monoclinic TaV2Ga2 (space group C2/m)
functional: r2SCAN meta-GGA
EFG V_zz (Ta): 25.5 ×10²¹ V/m²
asymmetry parameter of the electric field gradient at Ta: 0.59
magnitude of the Ta quadrupole coupling constant: 1954 MHz
highest Ta NQR frequency: 403 MHz
EFG V_zz (V): -1.46 ×10²¹ V/m²
asymmetry parameter of the electric field gradient at V: 0.46

monoclinic K2CeMgTe4 (space group P2/m)
functional: r2SCAN+rVV10
EFG V_zz (Mg): 0.43 ×10²¹ V/m²
asymmetry parameter of the electric field gradient at Mg: 0.51
magnitude of the Mg quadrupole coupling constant: 2.09 MHz
highest Mg NQR frequency: 0.598 MHz

monoclinic BaCuBS3 (space group C2/m)
functional: r2SCAN meta-GGA
EFG V_zz (Ba): 4.20 ×10²¹ V/m²
asymmetry parameter of the electric field gradient at Ba: 0.60
magnitude of the Ba quadrupole coupling constant: 24.0 MHz
highest Ba NQR frequency: 12.7 MHz
EFG V_zz (Cu): -10.0 ×10²¹ V/m²
asymmetry parameter of the electric field gradient at Cu: 0.28

tetragonal ScMgNiRh (space group P4mm)
functional: r2SCAN meta-GGA
EFG V_zz (Sc): 1.19 ×10²¹ V/m²
asymmetry parameter of the electric field gradient at Sc: 0.00
magnitude of the Sc quadrupole coupling constant: 6.31 MHz
highest Sc NQR frequency: 1.35 MHz
EFG V_zz (Mg): 0.23 ×10²¹ V/m²
asymmetry parameter of the electric field gradient at Mg: 0.00

hexagonal ZrCuZn (space group P-6m2)
functional: r2SCAN meta-GGA
EFG V_zz (Zr): 3.01 ×10²¹ V/m²
asymmetry parameter of the electric field gradient at Zr: 0.00
magnitude of the Zr quadrupole coupling constant: 12.8 MHz
highest Zr NQR frequency: 3.84 MHz
EFG V_zz (Cu): 3.88 ×10²¹ V/m²
asymmetry parameter of the electric field gradient at Cu: 0.00

orthorhombic Zr2Pd2Au (space group Cmcm)
functional: r2SCAN meta-GGA
EFG V_zz (Zr): -2.81 ×10²¹ V/m²
asymmetry parameter of the electric field gradient at Zr: 0.88
magnitude of the Zr quadrupole coupling constant: 12.0 MHz
highest Zr NQR frequency: 3.23 MHz
EFG V_zz (Pd): -3.97 ×10²¹ V/m²
asymmetry parameter of the electric field gradient at Pd: 0.21

hexagonal HfZrCTe (space group P-6m2)
functional: r2SCAN meta-GGA
EFG V_zz (Hf): 9.14 ×10²¹ V/m²
asymmetry parameter of the electric field gradient at Hf: 0.00
magnitude of the Hf quadrupole coupling constant: 745 MHz
highest Hf NQR frequency: 160 MHz
EFG V_zz (Zr): 2.75 ×10²¹ V/m²
asymmetry parameter of the electric field gradient at Zr: 0.00

monoclinic Ba4MgAu (space group P21/m)
functional: r2SCAN meta-GGA
EFG V_zz (Mg): -0.91 ×10²¹ V/m²
asymmetry parameter of the electric field gradient at Mg: 0.77
magnitude of the Mg quadrupole coupling constant: 4.36 MHz
highest Mg NQR frequency: 1.20 MHz

K4CaMn3F12 (space group Im-3m)
functional: r2SCAN+U
EFG V_zz (K): 0.54 ×10²¹ V/m²
asymmetry parameter of the electric field gradient at K: 0.00
magnitude of the K quadrupole coupling constant: 0.793 MHz
highest K NQR frequency: 0.396 MHz
EFG V_zz (Ca): 0.00 ×10²¹ V/m²
EFG V_zz (Mn): -1.88 ×10²¹ V/m²

hexagonal TbNi3Ga2 (space group P6/mmm)
functional: r2SCAN meta-GGA
EFG V_zz (Ga): -8.76 ×10²¹ V/m²
asymmetry parameter of the electric field gradient at Ga: 0.56
magnitude of the Ga quadrupole coupling constant: 36.2 MHz
highest Ga NQR frequency: 19.0 MHz

rhombohedral Zr3Fe8Co (space group R3m)
functional: r2SCAN meta-GGA
EFG V_zz (Co): -1.96 ×10²¹ V/m²
asymmetry parameter of the electric field gradient at Co: 0.00
magnitude of the Co quadrupole coupling constant: 19.9 MHz
highest Co NQR frequency: 4.26 MHz

rhombohedral Rb4Ac3PuO8 (space group R-3m)
functional: r2SCAN+U
EFG V_zz (Ac): 48.6 ×10²¹ V/m²
asymmetry parameter of the electric field gradient at Ac: 0.27

monoclinic Ni2Cu3Au4 (space group C2/m)
functional: r2SCAN meta-GGA
EFG V_zz (Ni): -1.52 ×10²¹ V/m²
asymmetry parameter of the electric field gradient at Ni: 0.31
magnitude of the Ni quadrupole coupling constant: 5.97 MHz
highest Ni NQR frequency: 3.03 MHz

tetragonal RbKPdH2 (space group I4mm)
functional: r2SCAN meta-GGA
EFG V_zz (Rb): 4.81 ×10²¹ V/m²
asymmetry parameter of the electric field gradient at Rb: 0.00
magnitude of the Rb quadrupole coupling constant: 15.5 MHz
highest Rb NQR frequency: 7.76 MHz
EFG V_zz (K): 2.22 ×10²¹ V/m²
asymmetry parameter of the electric field gradient at K: 0.00

tetragonal NiRhIn2 (space group P4/mmm)
functional: r2SCAN meta-GGA
EFG V_zz (Ni): -1.04 ×10²¹ V/m²
asymmetry parameter of the electric field gradient at Ni: 0.00
magnitude of the Ni quadrupole coupling constant: 4.07 MHz
highest Ni NQR frequency: 2.03 MHz
EFG V_zz (Rh): 1.95 ×10²¹ V/m²
asymmetry parameter of the electric field gradient at Rh: 0.00

LaGaF6 (space group Fm-3m)
functional: r2SCAN meta-GGA
EFG V_zz (La): 0.00 ×10²¹ V/m²
EFG V_zz (Ga): 0.00 ×10²¹ V/m²
EFG V_zz (F): 9.64 ×10²¹ V/m²
asymmetry parameter of the electric field gradient at F: 0.00

tetragonal CrCu5Ga2 (space group P4/mmm)
functional: r2SCAN meta-GGA
EFG V_zz (Cr): 1.26 ×10²¹ V/m²
asymmetry parameter of the electric field gradient at Cr: 0.72
magnitude of the Cr quadrupole coupling constant: 4.58 MHz
highest Cr NQR frequency: 2.48 MHz

trigonal AgIrAsO6 (space group P-31c)
functional: r2SCAN meta-GGA
EFG V_zz (O): -9.67 ×10²¹ V/m²
asymmetry parameter of the electric field gradient at O: 0.46
magnitude of the O quadrupole coupling constant: 5.99 MHz
highest O NQR frequency: 1.73 MHz

tetragonal Y2MnIr4Ge3 (space group P-4m2)
functional: r2SCAN meta-GGA
EFG V_zz (Y): 2.33 ×10²¹ V/m²
asymmetry parameter of the electric field gradient at Y: 0.39
EFG V_zz (Mn): 0.69 ×10²¹ V/m²
asymmetry parameter of the electric field gradient at Mn: 0.00
magnitude of the Mn quadrupole coupling constant: 5.53 MHz
highest Mn NQR frequency: 1.66 MHz

monoclinic BaY(BO3)2 (space group C2/c)
functional: r2SCAN meta-GGA
EFG V_zz (B): 2.64 ×10²¹ V/m²
asymmetry parameter of the electric field gradient at B: 0.11
magnitude of the B quadrupole coupling constant: 2.59 MHz
highest B NQR frequency: 1.30 MHz

cubic Cu3ZnTe4 (space group P-43m)
functional: r2SCAN meta-GGA
EFG V_zz (Cu): -1.36 ×10²¹ V/m²
asymmetry parameter of the electric field gradient at Cu: 0.00
magnitude of the Cu quadrupole coupling constant: 7.23 MHz
highest Cu NQR frequency: 3.62 MHz
EFG V_zz (Zn): 0.00 ×10²¹ V/m²
EFG V_zz (Te): 1.95 ×10²¹ V/m²

orthorhombic CsH2F (space group Pmmn)
functional: r2SCAN+rVV10
EFG V_zz (Cs): 9.47 ×10²¹ V/m²
asymmetry parameter of the electric field gradient at Cs: 0.41
magnitude of the Cs quadrupole coupling constant: 0.786 MHz
highest Cs NQR frequency: 0.165 MHz
EFG V_zz (H): 3.21 ×10²¹ V/m²
asymmetry parameter of the electric field gradient at H: 0.01

SnNbSe2 (space group P63/mmc)
functional: r2SCAN meta-GGA
EFG V_zz (Sn): 12.9 ×10²¹ V/m²
asymmetry parameter of the electric field gradient at Sn: 0.00
EFG V_zz (Nb): -4.68 ×10²¹ V/m²
asymmetry parameter of the electric field gradient at Nb: 0.00
magnitude of the Nb quadrupole coupling constant: 36.2 MHz
highest Nb NQR frequency: 6.03 MHz

Ca6In2NF (space group Fm-3m)
functional: r2SCAN meta-GGA
EFG V_zz (F): 0.00 ×10²¹ V/m²

monoclinic Ba2AgSn (space group P21/m)
functional: r2SCAN meta-GGA
EFG V_zz (Ag): 14.6 ×10²¹ V/m²
asymmetry parameter of the electric field gradient at Ag: 0.84
EFG V_zz (Sn): -7.82 ×10²¹ V/m²
asymmetry parameter of the electric field gradient at Sn: 0.31

HfCu12 (space group I4/mmm)
functional: r2SCAN meta-GGA
EFG V_zz (Hf): 0.13 ×10²¹ V/m²
asymmetry parameter of the electric field gradient at Hf: 0.00
magnitude of the Hf quadrupole coupling constant: 10.5 MHz
highest Hf NQR frequency: 2.25 MHz

monoclinic Rb2CdPH (space group P21/m)
functional: r2SCAN+rVV10
EFG V_zz (Cd): 28.8 ×10²¹ V/m²
asymmetry parameter of the electric field gradient at Cd: 0.34
EFG V_zz (P): 3.36 ×10²¹ V/m²
asymmetry parameter of the electric field gradient at P: 0.87
EFG V_zz (H): 0.42 ×10²¹ V/m²
asymmetry parameter of the electric field gradient at H: 0.08

orthorhombic La3Ni2Ge7 (space group Cmmm)
functional: r2SCAN meta-GGA
EFG V_zz (Ni): -1.59 ×10²¹ V/m²
asymmetry parameter of the electric field gradient at Ni: 0.64
magnitude of the Ni quadrupole coupling constant: 6.23 MHz
highest Ni NQR frequency: 3.32 MHz

tetragonal Ba2GaAl4Ge3 (space group P-4m2)
functional: r2SCAN meta-GGA
EFG V_zz (Ba): -0.97 ×10²¹ V/m²
asymmetry parameter of the electric field gradient at Ba: 0.15
magnitude of the Ba quadrupole coupling constant: 5.51 MHz
highest Ba NQR frequency: 2.77 MHz
EFG V_zz (Ga): -6.76 ×10²¹ V/m²
asymmetry parameter of the electric field gradient at Ga: 0.00

rhombohedral KTlAl2Br8 (space group R-3)
functional: r2SCAN+rVV10
EFG V_zz (K): 0.016 ×10²¹ V/m²
asymmetry parameter of the electric field gradient at K: 0.00
magnitude of the K quadrupole coupling constant: 0.024 MHz
highest K NQR frequency: 0.012 MHz
EFG V_zz (Tl): -6.11 ×10²¹ V/m²
asymmetry parameter of the electric field gradient at Tl: 0.00

orthorhombic BaCuMnSe3 (space group Cmcm)
functional: r2SCAN meta-GGA
EFG V_zz (Ba): 3.98 ×10²¹ V/m²
asymmetry parameter of the electric field gradient at Ba: 0.20
magnitude of the Ba quadrupole coupling constant: 22.7 MHz
highest Ba NQR frequency: 11.4 MHz
EFG V_zz (Cu): -1.40 ×10²¹ V/m²
asymmetry parameter of the electric field gradient at Cu: 0.39

tetragonal RaAc2MnS5 (space group I4/mcm)
functional: r2SCAN+rVV10
EFG V_zz (Ac): -10.6 ×10²¹ V/m²
asymmetry parameter of the electric field gradient at Ac: 0.01